According to r2SCAN-D4/SMD//B3LYP-D4, the aqueous cleavage of the Si-O bond of SiF3-OAl(OH)3⁻ (a cluster model of a silicate of Al) by water (helped by H3PO4) (3 additional explicit water molecules, 1 M etchant, associative mechanism) (remark: this method missed its lab check; includes the metal's uptake of water; the metal may hold too few waters; forms with a further bridge, which can be much lower, were left out) has a Gibbs energy of the reactant complex relative to the separated reactants (25 °C) of -12.4 kJ/mol, a Gibbs energy of the first transition state relative to the separated reactants (Si-O forms and H transfer, 25 °C) of 14.8 kJ/mol, a Gibbs energy of the first intermediate relative to the separated reactants (adduct, 25 °C) of -11.2 kJ/mol, a Gibbs energy of the second transition state relative to the separated reactants (2 H transfers, 25 °C) of -9.5 kJ/mol, a Gibbs energy of the second intermediate relative to the separated reactants (adduct, 25 °C) of -16.0 kJ/mol and a Gibbs energy of the third transition state relative to the separated reactants (Si-O forms, 25 °C) of 15.4 kJ/mol.